DFT results

wurtzite GaN in P63mc, hexagonal, iron on the gallium site (Fe_Ga), charge 0, spin 5/2, about C3v symmetry, nucleus: Ga with 4 N at 1.95 to 1.96 Å, 5.19 Å from the atom with the most spin
functional: DD-PBE0 on HSE06 geometries
nuclear quadrupole coupling constant (NQCC) of gallium-69: 2.59 MHz
Voronoi atomic spin population ρ: 0.000 electrons

β-Ga2O3 in C2/m, Al on Ga's site next to a vacancy of Ga, charge -1, spin 1, on the Ga site with 4 O at a mean 1.84 Å and the Ga site with 4 O at a mean 1.84 Å, about C2h symmetry, nucleus: Ga with 4 O at 1.82 to 1.88 Å, 3.23 Å from the atom with the most spin, mean of 4 alike
functional: r2SCAN on HSE06 geometries
nuclear quadrupole coupling constant (NQCC) of gallium-69: 15.0 MHz
Voronoi atomic spin population ρ: -0.001 electrons